DFT results

* germanium(II) oxide, As on the O site in a sheet, 12.5% As: DFT-HSE06 (remark: doubtful) WF 4.8 eV
* Nb2Co2In (P4/mbm), (101) surface, 8.4 Å film: BLYP WF 3.3 eV
* Mg3 Rh4 V1 (P4/mmm), (1 1 0)-oriented surface, 4.3 Å film: DFT (LDA) WF 3.7 eV
* Co5 Fe1 Zn2 (I4/mmm), (1 0 0)-oriented surface, 3.9 Å film: DFT-r2SCAN WF 4.5 eV
* La1 Mg3, (0001) film, about 8 Å thick, with Cd for the outermost La: DFT-HSE06 WF 3.4 eV
* P1 S4 V1 (C2/m), sheet, 2 layers: rVV10 WF 5.3 eV
* Al1 Ca1 Pt2 Sc1 (I4̄m2), (1 0 0)-oriented surface, 6.2 Å film: DFT-PBEsol WF 3.6 eV
* O1 Sb2 Sr4 (I4mm), (1 0 0)-oriented surface, 7.4 Å film: AM05 WF 2.2 eV
* TaAs2 (I4/mmm), (101) surface, 9.5 Å film: DFT (LDA) WF 5.0 eV
* Si2 Ti1 W1 (Pmn2₁), (1 0 0)-oriented surface, 4.0 Å film: DFT (LDA) WF 4.6 eV
* Bi1 N2 S1 Ti4 (P6̄m2), (112̄0)-oriented surface, 4.8 Å film: HSE12 WF 3.7 eV
* Y5Cu4Ga (P4/mmm), (110) surface, 9.7 Å film: DFT-PBEsol WF 3.3 eV
* Bi1 S1 Sc2 (R3̄m), (112̄0)-oriented surface, 7.6 Å film: rev-vdW-DF2 WF 4.0 eV
* CoAsS (Pmn21), (010) surface, 4.5 Å film: r2SCAN+SOC (remark: doubtful) WF 4.7 eV
* μ-W₆Fe₇, (101̄1)-oriented surface, 8.0 Å film: DFT-PBEsol WF 4.5 eV
* Bi4 Pd1 Rh1 (P4/mmm), (1 0 1)-oriented surface, 15.4 Å film: HSE12s WF 4.2 eV